Computed values

Formula & Symmetry & Method & ΔH$_{f}$ [eV atom⁻¹] \\
\hline
La$_{3}$Mg$_{4}$Cu$_{4}$ & #71 & DFT (r2SCAN) & -0.13 \\
Ti$_{3}$Ga$_{5}$ & #63 & DFT (r2SCAN) & -0.45 \\
Sr2CaP2 & Ibam & r2SCAN+rVV10 & -1.26 \\
Y$_{3}$Ni$_{6}$Si$_{2}$ & #229 & DFT (r2SCAN) & -0.64 \\
Ba2Au6GaSi2 & R-3m & DFT (r2SCAN) & -0.49 \\
ZrFeIr$_{4}$Zn$_{2}$ & #123 & DFT (r2SCAN) & -0.49 \\
ThV$_{4}$O$_{12}$ & #142 & DFT (r2SCAN) & -2.83 \\
Y$_{2}$SnTe$_{4}$ & #12 & r2SCAN+rVV10 & -1.23 \\
MnPt$_{12}$Sn$_{3}$ & #123 & DFT (r2SCAN) & -0.42 \\
ScRhIrAl & #216 & DFT (r2SCAN) & -1.13 \\
Tm$_{2}$FeC$_{4}$ & #72 & DFT (r2SCAN) & -0.40 \\
Na$_{2}$CdRhF$_{8}$ & #65 & DFT (r2SCAN) & -2.35 \\
YbThSi$_{2}$O$_{7}$ & #5 & DFT (r2SCAN) & -3.39 \\
C2H10MoN2O10S2 & C2/c & r2SCAN+U+rVV10 & -1.01 \\
Ba$_{3}$GeSe$_{4}$ & #31 & r2SCAN+rVV10 & -1.81 \\
K$_{4}$AcNp$_{3}$O$_{12}$ & #12 & r2SCAN+U & -2.91 \\